Within DFT-r2SCAN, IrPd2Sb3 (Pnma) is found to have a magnetic moment of 0.00 μB per atom.
Li₃Ti₃Ta₅Co₈Si₈ (R3m, #160) was studied in DFT-r2SCAN, where its bulk modulus equals 194 GPa.
Within DFT-r2SCAN, Cu₃Al₁₀Se₁₇ (C2, #5) is found to have a formation energy of -0.88 eV per atom.
Within DFT-r2SCAN, Mo₃Au₂Si₄ (I4/mmm, #139) is found to have a calculated band gap of 0.00 eV.
Ba₂U₂O₇ (Fd3̄m, #227) was studied in DFT-r2SCAN, where its bulk modulus equals 118 GPa.
SrZrN₂ (R3̄m, #166) was studied in DFT-HSE06, where its magnetic moment equals 0.00 μB per atom.
A neutral Mn vacancy in KLiCa2Mg2Mn2V2(PO4)6 (P1) was studied in r2SCAN+U, where its change of the net moment by a vacancy equals -3 μB.
Within DFT-r2SCAN, a neutral aluminum vacancy in Y₂Al₂C₃ (R3̄m, #166) (aluminum-rich environment) is found to have a formation energy of 4.01 eV.
Ce8BiTh3O24 (P3m1) was studied in DFT-r2SCAN, where its calculated band gap equals 0.34 eV.
Within DFT-r2SCAN, Si₅O₂N₂ (P2₁, #4) is found to have a volume of 15.1 Å³ per atom.
Within r2SCAN+rVV10, HgZn6O7 (R3) is found to have a shear modulus of 32 GPa and a Young's modulus of 89 GPa.
AgBiS₂ (silver bismuth sulfide) (P6₃mc, #186) was studied in DFT-r2SCAN, where its density equals 6.42 g/cm³, its energy above competing phases equals 7 meV/atom and its cohesive energy equals 3.08 eV/atom. When AgBiS2 (matildite, P-3m1) is measured, the density is 6.9 g/cm³ (specific gravity of mineral).
Rb₂MgBr₄ (I4/mmm, #139) was studied in r2SCAN+rVV10, where its hole self-trapping energy equals 0.81 eV, its depth of the self-trapped hole's level equals 2.97 eV and its hole hopping barrier equals 0.21 eV.
Within r2SCAN+rVV10, RaHfS₃ (Pnma, #62) is found to have an energy of the cheapest swap of two unlike atoms of 4.14 eV.
Within DFT-r2SCAN, W35C37 (Amm2) is found to have a magnetic moment of 0.00 μB per atom.
Within DFT-HSE06, InGa₂O₃N (R3m, #160) is found to have a calculated band gap of 2.65 eV.